Crystal; Symmetry; Functional; Bulk modulus B_0 [GPa]
Mg4W3Mo2N10H2; P63/mmc; r2SCAN+rVV10; 182